HISS gives near-interfacial oxygen vacancy in the Al$_{2}$O$_{3}$/Al$_{0.25}$Ga$_{0.75}$N(0001) system (1.1 Å into the amorphous Al2O3 from interface 2, the N face, (000-1), of Al0.25Ga0.75N against Al2O3) (remark: one site in one model; the glass itself may hold the carrier; the defect moves or rebonds away from this site; the same calculation in HSE06 missed its lab check) a Fermi level position above the Al$_{0.25}$Ga$_{0.75}$N VBM where the stable charge state changes between 0 and -1 of 4.50 eV.
r²SCAN gives a Ga dangling bond (backed by three N) near the interface of SiO2 on the polar faces of Al0.25Ga0.75N (0.5 Å into the Al0.25Ga0.75N from interface 1, the metal face, (0001), of Al0.25Ga0.75N against SiO2) (remark: one site in one model; one charge is only metastable; the same calculation in HSE06 failed its lab check on Si and SiC) a Fermi level position above the Al$_{0.25}$Ga$_{0.75}$N VBM where the stable charge state changes between 0 and -1 of 3.05 eV.
r²SCAN gives V_N near the interfaces of Si$_{3}$N$_{4}$ on polar-terminated Al$_{0.25}$Ga$_{0.75}$N (5.3 Å into the amorphous Si3N4 from interface 2, the N face, (000-1), of Al0.25Ga0.75N against Si3N4, at a site bonded to 3 Si) (remark: one site in one model; includes a wider rearrangement of the stack; not converged with the cell's size; the same calculation in HSE06 missed its lab check) a Fermi level position above the Al$_{0.25}$Ga$_{0.75}$N VBM where the stable charge state changes between +3 and +1 of 1.39 eV.
HSE06 gives a single nitrogen vacancy near the interface of fully strained Al$_{0.25}$Ga$_{0.75}$N on (0001)-oriented GaN (6.2 Å into the GaN from interface 2, the N face, (000-1), of GaN against Al0.25Ga0.75N, at a site bonded to 4 Ga) (remark: one site in one model; a metastable level; this method missed its lab check) a Fermi level position above the Al$_{0.25}$Ga$_{0.75}$N VBM where the stable charge state changes between +2 and +1 of 0.57 eV and an energy from the +2/+1 defect transition level up to the Al$_{0.25}$Ga$_{0.75}$N CBM of 3.14 eV.